crystal, functional, shortest nearest-neighbour distance across the interface [Å], interface dipole potential step ΔV [eV]
Pm-3m ScAl3(110) on P-4m2 InGaAs2(112) [zincblende (110)], r²SCAN+rVV10, 2.57, -1.05
La(0001) (P63/mmc) deposited on BeSiN2(100) (Pna21), r²SCAN+rVV10, 2.37, -0.66
Bi2Ir2O7(100) (Fd-3m) deposited on HfO2(010) (Pbca), r²SCAN+rVV10, 2.02, -1.49
P-3m1 ZrTe2(0001) on Fm-3m LiI(110), r²SCAN+rVV10, 3.66, 0.11